Computed values

r2SCAN run on rhodium indium tin sulfide Rh3InSnS2 (R-3m) finished: resistivity times mean free path along worst axis = 103 ×10⁻¹⁶ Ω m²
r2SCAN run on Y5MgZn6 intermetallic (Immm) finished: resistivity times mean free path along worst axis = 22.6 ×10⁻¹⁶ Ω m²
r2SCAN run on Ta2BC (Cmcm) finished: resistivity times mean free path along worst axis = 13.0 ×10⁻¹⁶ Ω m²
r2SCAN run on Ca3Ag2Al (P4/mmm) finished: resistivity times mean free path along worst axis = 19.4 ×10⁻¹⁶ Ω m²
r2SCAN+rVV10 run on La4AsTe3 (Cmmm) finished: resistivity times mean free path along worst axis = 27.3 ×10⁻¹⁶ Ω m²
r2SCAN run on lanthanum ruthenium palladium arsenide La2RuPd3As4 (P-4m2) finished: resistivity times mean free path along worst axis = 46.1 ×10⁻¹⁶ Ω m²
r2SCAN run on Ta2NbRuPt2 intermetallic (Pmma) finished: resistivity times mean free path along worst axis = 28.3 ×10⁻¹⁶ Ω m²
r2SCAN run on barium cobalt germanide BaCo2Ge2 (Fddd) finished: resistivity times mean free path along worst axis = 46.3 ×10⁻¹⁶ Ω m²
r2SCAN run on lanthanum gallium germanide La2Ga3Ge (Pmm2) finished: resistivity times mean free path along worst axis = 28.2 ×10⁻¹⁶ Ω m²
r2SCAN run on Sr3Ca2Pd2 (C2/m) finished: resistivity times mean free path along worst axis = 60.0 ×10⁻¹⁶ Ω m²
r2SCAN run on platinum aluminum rhodium oxide PtAlRhO6 (P-31c) finished: resistivity times mean free path along worst axis = 44.6 ×10⁻¹⁶ Ω m², spin polarisation of current = -100 %
r2SCAN run on ZrAgAu intermetallic (P-6m2) finished: resistivity times mean free path along worst axis = 12.3 ×10⁻¹⁶ Ω m²
r2SCAN run on manganese indium antimonide Mn3InSb5 (P6/mmm) finished: resistivity times mean free path along worst axis = 133 ×10⁻¹⁶ Ω m²
r2SCAN run on Sc2MoAl3 (R-3m) finished: resistivity times mean free path along worst axis = 21.4 ×10⁻¹⁶ Ω m²
r2SCAN+rVV10 run on Ba6TlTe2I3 (C2/m) finished: resistivity times mean free path along worst axis = 227 ×10⁻¹⁶ Ω m²
r2SCAN run on tantalum nickel germanide Ta2NiGe (P-1) finished: resistivity times mean free path along worst axis = 22.2 ×10⁻¹⁶ Ω m²
r2SCAN run on Mg2HfIn3 intermetallic (Cmmm) finished: resistivity times mean free path along worst axis = 23.2 ×10⁻¹⁶ Ω m²
r2SCAN run on Ta8WMo2 (C2/m) finished: resistivity times mean free path along worst axis = 9.22 ×10⁻¹⁶ Ω m²
r2SCAN run on yttrium nickel iridium phosphide Y2Ni3IrP4 (P-4m2) finished: resistivity times mean free path along worst axis = 31.8 ×10⁻¹⁶ Ω m²
r2SCAN run on Pd4P (I41/a) finished: resistivity times mean free path along worst axis = 18.9 ×10⁻¹⁶ Ω m²
r2SCAN run on MnNi14Zn intermetallic (Amm2) finished: resistivity times mean free path along worst axis = 10.7 ×10⁻¹⁶ Ω m², spin polarisation of current = 62 %
r2SCAN run on FeNi intermetallic (Pmma) finished: resistivity times mean free path along worst axis = 11.2 ×10⁻¹⁶ Ω m², spin polarisation of current = 61 %
r2SCAN run on MoCoP (P-62m) finished: resistivity times mean free path along worst axis = 26.4 ×10⁻¹⁶ Ω m², spin polarisation of current = 1 %
r2SCAN run on Ti4Pd3Zn2 intermetallic (P-3m1) finished: resistivity times mean free path along worst axis = 26.0 ×10⁻¹⁶ Ω m², spin polarisation of current = -28 %